Crystal  Space group  Case  Functional  Remark  Result
disodium oxide  Pn-3m, no. 224  in the unit cell of Ag$_{2}$O  LDA  -  elastic constant C$_{11}$ 53.21 GPa; elastic constant C$_{12}$ 76.47 GPa; elastic constant C$_{44}$ 6.13 GPa
InAlAsN  Pmm2, no. 25  -0.75% (001) biaxial strain  PBE+D3  doubtful: the k-mesh, or the interpolation on it, may be too coarse  average DOS within approximately ±0.2 eV of the Fermi level 0.270 states/eV per atom